Simulation summary

ordered Sr0.5Ca0.5ScNO (Pm)
functional: DFT-r2SCAN
⟨d_NN⟩ (N site, 2-fold coordination): 2.087 Å

SrPbSe2 (C2/m), keeping the SrSnSe2 lattice
functional: DFT-HSE06
mean nearest-neighbour distance: 3.082 Å
⟨d_NN⟩ (Pb site, 6-fold coordination): 3.102 Å

ZnCd3SSe2Te (Cm)
functional: DFT-PBEsol
V/N: 27 Å3/atom

Ti3AlCo4 (Im-3m)
functional: AM05
calculated band gap: 0.0 eV

Sc3AlN4 (C2/m), +0.75% biaxial strain in the (001) plane
functional: PET-MAD-S 1.6 (machine-learned potential)
energy relative to the unstrained structure: 1.710 meV per atom
mean in-plane stress (negative in compression): 3.397 GPa

Sc3Cu2 (I4/mmm), at 4 GPa
functional: DFT-HSE06
V/N: 18 Å3/atom

Na2MnI5Br (I4mm)
functional: PET-OMat-S (machine-learned potential)
E_f: -0.8 eV per atom

ordered Sn0.5Ge2Si0.5N4 (R3m)
functional: DFT-PBEsol
low-frequency dielectric constant: 17